Simulation summary

Task: estimate the LDA result for Sc2AgSn [Fm-3m].
Answer: lowest Γ-point phonon frequency excluding acoustic modes (imaginary reported as negative) 86.79 1/cm

Task: estimate the PBEsol result for ordered Sn0.125Ge0.75Si0.125 [I-4].
Answer: lowest Γ-point phonon frequency excluding acoustic modes (imaginary reported as negative) 67.13 1/cm

Task: estimate the LDA result for Ba4O3 [P-43m].
Answer: lowest Γ-point phonon frequency excluding acoustic modes (imaginary reported as negative) 76.22 1/cm

Task: estimate the r2SCAN+D3(BJ) result for Ca2LaC2 [R-3m].
Answer: lowest Γ-point phonon frequency excluding acoustic modes (imaginary reported as negative) -31.81 1/cm

Task: estimate the PET-MAD-S 1.6 (machine-learned potential) result for Sn2SiGe3 [Cm].
Answer: lowest Γ-point phonon frequency excluding acoustic modes (imaginary reported as negative) 64.47 1/cm

Q: What does PBEsol give for Ti4Al3 [P6/mmm]?
A: The lowest Γ-point phonon frequency excluding acoustic modes (imaginary reported as negative) is 162.4 1/cm, the ρab (phonon-limited, 300 K) is 34.31 μΩ·cm, the e-ph resistivity at 300 K (I ∥ c) is 15.68 μΩ·cm, the λ is 0.276 and the electron mean free path at 300 K is 7.189 nm.

Task: estimate the r2SCAN result for Sc4TiVNi6 [C2/m].
Answer: lowest Γ-point phonon frequency excluding acoustic modes (imaginary reported as negative) 38.03 1/cm

Q: What does PET-OMAD-S (machine-learned potential) give for Sc2In3AlN6 [Cmmm]?
A: The lowest Γ-point phonon frequency excluding acoustic modes (imaginary reported as negative) is -189.2 1/cm.

Task: estimate the PET-OMat-S (machine-learned potential) result for AgSbS [Pmn2_1].
Answer: lowest Γ-point phonon frequency excluding acoustic modes (imaginary reported as negative) 32.09 1/cm

Q: What does PET-OMAD-S (machine-learned potential) give for In2Al3P3Sb2 [R3m]?
A: The lowest Γ-point phonon frequency excluding acoustic modes (imaginary reported as negative) is 28.98 1/cm.

Task: estimate the PBEsol result for Ag2CuAsTe4 [I-4].
Answer: lowest Γ-point phonon frequency excluding acoustic modes (imaginary reported as negative) 28.52 1/cm

Q: What does PBEsol give for Nb6C2ON3 [Cm] (+1.2% (001) biaxial strain)?
A: The lowest Γ-point phonon frequency excluding acoustic modes (imaginary reported as negative) is 180.0 1/cm.

Task: estimate the PBEsol result for cubic perovskite SrSiO3 (under 10 GPa pressure).
Answer: lowest Γ-point phonon frequency excluding acoustic modes (imaginary reported as negative) 264.3 1/cm, mean clamped-ion dielectric constant 3.936, isotropically averaged refractive index n(λ → ∞) 1.984 and linear birefringence (e-ray index minus o-ray index) 0.000
As measured, SrSiO3 (monoclinic) at ambient pressure has a refractive index of 1.637 (at 589 nm, larger of two listed indices).

Task: estimate the PBEsol result for BaSrMgAs2 [Cmc2_1].
Answer: lowest Γ-point phonon frequency excluding acoustic modes (imaginary reported as negative) 62.76 1/cm

Task: estimate the MACE-MPA-0+D3(BJ) (machine-learned potential) result for In4AsPSb2 [I-4].
Answer: lowest Γ-point phonon frequency excluding acoustic modes (imaginary reported as negative) 41.37 1/cm

Task: estimate the r2SCAN result for VAu4 [I4/mmm] (+3% (001) biaxial strain).
Answer: lowest Γ-point phonon frequency excluding acoustic modes (imaginary reported as negative) 50.52 1/cm

Task: estimate the SevenNet-l3i5 (machine-learned potential) result for KCuO [I4/mmm] (-1.5% (001) biaxial strain).
Answer: lowest Γ-point phonon frequency excluding acoustic modes (imaginary reported as negative) 55.39 1/cm

Task: estimate the HSE06 result for V2NP [P6_3/mmc].
Answer: lowest Γ-point phonon frequency excluding acoustic modes (imaginary reported as negative) 138.8 1/cm

Task: estimate the r2SCAN result for TaSi [Pnma] (-0.5% uniaxial deformation along [001]).
Answer: lowest Γ-point phonon frequency excluding acoustic modes (imaginary reported as negative) 102.2 1/cm

Task: estimate the PET-OMat-S (machine-learned potential) result for W2IrNi [Pmm2] (+3% strain along [100], no Poisson relaxation).
Answer: lowest Γ-point phonon frequency excluding acoustic modes (imaginary reported as negative) 71.91 1/cm

Task: estimate the SevenNet-0+D3(BJ) (machine-learned potential) result for Sr4SbTe2Cl [I4/mmm].
Answer: lowest Γ-point phonon frequency excluding acoustic modes (imaginary reported as negative) -31.57 1/cm

Q: What does PET-OMAD-S (machine-learned potential) give for MgPtSi [P4/nmm]?
A: The lowest Γ-point phonon frequency excluding acoustic modes (imaginary reported as negative) is 48.05 1/cm.

Task: estimate the r2SCAN result for CaWF6 [P312] (lattice fixed to that of SrWF6).
Answer: lowest Γ-point phonon frequency excluding acoustic modes (imaginary reported as negative) 85.40 1/cm

Task: estimate the r2SCAN result for Mg2Cd3S4Se [Imm2] (+0.75% biaxial strain in the (001) plane).
Answer: lowest Γ-point phonon frequency excluding acoustic modes (imaginary reported as negative) 41.94 1/cm, mean clamped-ion dielectric constant 4.839 and isotropically averaged refractive index n(λ → ∞) 2.200